Simulation summary

Compound & System & Theory & Remark & Result \\
\hline
Cl at the coincidence interface of Ru(0001) with β-Si₃N₄(0001) & Γ = 1/1.58 atoms/nm², 25:3 interface supercell, twisted by 30°, Si₃N₄ lattice strained 2.6% and 2.6% & r2SCAN & not checked against measurements; an idealized interface, with no sites tried inside the Si3N4; includes a transfer of charge that parted faces wouldn't have & E_seg^FS, solute from a bulk substitutional site in Ru to the Si₃N₄ fracture surface (negative = binding) -5.97 eV \\
Sc at the (11-21)[1-100] symmetric tilt grain boundary of hcp Ru & 1 solute atom per 0.84 nm² & r2SCAN & not checked against measurements; the host has moments that may be an artifact & energy change on moving the solute from a substitutional site in bulk Ru to its most stable site on either fracture surface -2.16 eV \\
Co segregated to the coincidence interface between Ru(0001) and Ta-terminated TaN(0001) in the WC structure & Γ = 1/1.01 atoms/nm², 16:13 interface supercell, twisted by 13.9°, TaN lattice strained 2.2% and 2.2% & r2SCAN & not checked against measurements; an idealized interface, with no sites tried inside the TaN; the host has moments that may be an artifact; the conductor would break within itself first & E_seg^FS, solute from a bulk substitutional site in Ru to the TaN fracture surface (negative = binding) -0.69 eV \\
Zn at the Ru/TiN coincidence phase boundary, (0001) plane of Ru against the Ti-terminated (111) plane of TiN & Γ = 1/1.01 atoms/nm², 16:13 interface supercell, twisted by 13.9°, TiN lattice strained 0.3% and 0.3% & r2SCAN & not checked against measurements; an idealized interface, with no sites tried inside the TiN; the conductor would break within itself first & E_seg^FS, solute from a bulk substitutional site in Ru to the TiN fracture surface (negative = binding) -0.74 eV \\